Formula; Symmetry; System; Theory; Remark; Result
O-vacancy center (2 adjacent O exchanged for 2 N) near the interface in model 2 of the all-amorphous SiO2-on-InGaZnO4 heterostructure; -; 6.6 Å into the amorphous InGaZnO4 from interface 1; HISS; "one site in one model; one charge is only metastable; the defect moves or rebonds away from this site; an unsure charge correction; the same calculation in HSE06 missed its lab check"; defect level (+2/+1) above E_V of a-InGaZnO4 5.04 eV
a-HfO2 (6.7 OH/nm²); -; reaction Hf(MeCp)2Me(OMe) → Hf(MeCp)2(OMe)* + Me* (Hf(MeCp)2Me(OMe) = methoxo(methyl)bis(methylcyclopentadienyl)hafnium), 1.19 nm² cell, gas at 10 Pa; transition-state theory on r2SCAN+rVV10; "this method missed its lab check on sticking probabilities; a lower path may exist; one patch of a glass that a learned potential made; other bonds change too; with estimated vibrations"; "log10 of the frequency factor for reaction of the adsorbed molecule in s⁻¹ at 250 °C 11.4; log10 of the rate constant from the adsorbed state in s⁻¹ at 250 °C -4.2"
Ag_Ti in a-TiN; -; mean over sites; PBEsol on r2SCAN geometries; "not checked against measurements; a learned potential made the glass"; site-substitution energy against elemental bulk Ag and Ti 4.36 eV
low quartz (SiO2); -; defect pair of H in an interstitial position and a F-on-O substitution, charge +1, spin 1/2, about C1 symmetry; DD-PBE0 on HSE06 geometries; this charge is never the stable one; "total net spin on fluorine atoms 0.00 electrons; total net spin on hydrogen atoms 0.77 electrons; total net spin on oxygen atoms 0.21 electrons; total net spin on silicon atoms 0.01 electrons"
transition state for inward diffusion of F at Al3Sc(111) with mixed Al/Sc termination; -; the most weakly bound atom of an adsorbed layer of 10.3 F atoms/nm² (9 per cell), with the others left on the surface, between its most stable site on the surface and that up to 2.15 Å deep; rev-vdW-DF2; the saddle leads to a state with another adatom moved; "distance from the fluorine atom to its nearest aluminum neighbor 1.96 Å; distance between F and its nearest F neighbour in the adsorbed layer 2.53 Å"
beta-MoB2; R-3m; -; RPBE//rev-vdW-DF2; not checked against measurements; "harmonic-level free energy change on formation from the elements at 200 °C -0.445 eV/atom; harmonic-level free energy change on formation from the elements at 300 °C -0.445 eV/atom; harmonic-level free energy change on formation from the elements at 400 °C -0.445 eV/atom"
gas-phase reaction NbCl4(SH) → NbCl4 + SH; -; -; a collision-limit estimate on r2SCAN-D4//PBE0-D3(BJ); not checked against measurements; "log10(k∞,max/s⁻¹) at 200 °C -7.1; log10(k∞,max/s⁻¹) at 300 °C -2.7; log10(k∞,max/s⁻¹) at 400 °C 0.3"
Fe_W in free-standing monolayer 2H-WS2; -; -; dielectric-dependent range-separated hybrid r2SCAN; such values missed their lab check; "charge-state transition level (+/0) referenced to the VBM 0.56 eV; charge-state transition level (+/0) under the CBM 2.37 eV; (+1/0) charge transition level relative to the vacuum level -5.88 eV; charge-state transition level (0/-) referenced to the VBM 1.78 eV; charge-state transition level (0/-) under the CBM 1.15 eV; (0/-1) charge transition level relative to the vacuum level -4.65 eV"
gas-phase reaction MgEtCl → MgCl + Et; -; -; a collision-limit estimate on ωB97M(2)//PBE0-D3(BJ); not checked against measurements; "log10(k∞,max/s⁻¹) at 200 °C -7.2; log10(k∞,max/s⁻¹) at 300 °C -2.8; log10(k∞,max/s⁻¹) at 400 °C 0.3"
gas-phase reaction GaMe2(OtBu) → GaMe2(OH) + Me2C=CH2; -; -; ωB97M(2)//PBE0-D3(BJ); not checked against measurements; one-step enthalpic barrier at 298 K 251.4 kJ/mol
the reaction CH3CH* → CH3* + CH* on Cu(111); -; -; rev-vdW-DF2; not checked against measurements; reaction energy relative to isolated adsorbed species, without coadsorbate interactions 0.79 eV
In2O3 (amorphous); -; "O atom (bonded to 3 In; to 4 In without the defect; 3.28 Å from the defect) at an O vacancy (charge 0; the missing O was bonded to 4 In; nearest metals In at 1.8 Å, In at 2.0 Å, In at 2.6 Å, In at 3.0 Å and In at 3.7 Å)"; LAK on r2SCAN geometries; "such values missed their lab check; a learned potential made the glass; it may ionize in a larger cell"; ¹⁷O quadrupole coupling C_Q (eQV_zz/h) 3.80 MHz
beta-Si3N4; P63/m; B on Si's site next to P on Si's site, charge +1, spin 1/2, about C1 symmetry, nucleus: Si with 4 N at 1.72 to 1.82 Å, 1.82 Å from the atom with the most spin; r2SCAN on HSE06 geometries; -; N↑ − N↓ in the atom's Voronoi cell -0.003 electrons
the reaction Al(CH3CH(CH2)CH3)Cl2* → AlCl2* + CH3CH(CH2)CH3* on Al/Ni-terminated NiAl(110); -; -; rev-vdW-DF2; -; "TS Al···C distance (bond cleavage) 2.87 Å; modulus of the imaginary harmonic frequency of the transition structure on a rigid slab 65 1/cm; net atomic Bader charges summed over the adsorbate in the transition state -0.29 e; ZPE difference between transition state and initial state -0.02 eV"
CHCHCHC* → CCHCHC* + H* on the Si/Ti-terminated C54-TiSi2(131) surface (lattice parameters a < b < c); -; -; harmonic transition-state theory on r2SCAN+rVV10//rev-vdW-DF2; the same calculation in rev-vdW-DF2 missed its lab check on barriers; "lg(k_fwd/s⁻¹) at 200 °C 2.3; lg(k_fwd/s⁻¹) at 300 °C 4.2; lg(k_fwd/s⁻¹) at 400 °C 5.5; log10(k_rev/s⁻¹) at 300 °C, per site at unit coverages 8.7"
orthorhombic Pd5Al3; #55; r2SCAN structure, axes c < a < b; r2SCAN with spin–orbit coupling + Boltzmann transport with a constant relaxation time; "the same calculation in r2SCAN missed its lab check on Hall coefficients for a constant mean free path; a component's sign depends on the scattering that is assumed"; "initial slope dρ_H/dB of the ordinary Hall resistivity for B ∥ a at 295 K (negative if electron-like) 0.327 ×10⁻¹⁰ m³/C; ordinary Hall coefficient R_0 at 295 K in a weak field parallel to b (negative for electron-like carriers) -1.41 ×10⁻¹⁰ m³/C; ordinary part of the weak-field Hall coefficient at 295 K for H//c (R_H < 0 if electron-like) -3.63 ×10⁻¹⁰ m³/C; 295 K ordinary Hall coeff. (low field, avg. over directions, − for electrons, + for holes) -1.57 ×10⁻¹⁰ m³/C"